Computed values

| Crystal | Symmetry | System | Theory | Remark | Result |
|---|---|---|---|---|---|
| Ti5B3Si2 | C2/m | - | rMS-RPBEl | - | calculated bandgap 0.00 eV |
| Tl2HgSiTe4 | I-42m, #121 | - | PET-OMat-S (machine-learned potential) | without LO-TO splitting | maximum zone-center phonon frequency (no LO-TO splitting) 326 1/cm |
| Cs2TiF4Cl2 | C2/m, #12 | (010) surface, 10.3 Å film | DFT (PBEsol) | - | calculated Eg (direct) 3.239 eV |
| ScAlN2 | C2/m, #12 | substitutional silicon impurity at the aluminum site (site 3 of 3), 1 in 8 | MACE-MPA-0 (machine-learned potential) | - | substitutional energy 1.34 eV |
| Zr4Rh3Co | Pm, #6 | - | r2SCAN+rVV10 | - | D(E) averaged from about 0.4 eV below to about 0.4 eV above EF 0.607 states/eV per atom |
| LaPt3Sb | I4mm, #107 | (100) surface, 8.3 Å film | r2SCAN+D3(BJ) | - | calculated bandgap 0.00 eV |
| fergusonite lutetium orthotantalate | C2/c, #15 | substitutional hafnium impurity at the lutetium site, 1 in 4 | r2SCAN+D3(BJ) | - | substitutional energy 2.09 eV |
| Ga2Al2P3Sb | Amm2, #38 | - | DFT (r2SCAN) | - | cell parameter a 3.984 Å; lattice constant b 7.990 Å; lattice constant c 11.26 Å |